DFT results

Compound	System	Method	Remark	Onset of the O K-edge absorption (where the cross-section reaches 0.25 Mb) [eV]	Centroid of the O K-edge absorption (over 528 to 548 eV) [eV]	Peak energy of the O K-edge absorption (the only peak) [eV]
amorphous InGaZnO4 of low density (4.75 g/cm³)	O atom (neighbours Ga at 1.84 Å (which has 4 O), Ga at 1.84 Å (4 O), In at 2.18 Å (5 O)), defect-free, quenched sample 2, 1 eV broadening, energy scale calibrated to ZnO's measured peak	r²SCAN with a full core hole	such values missed their lab check; a learned potential made the glass	532.19	538.78	536.0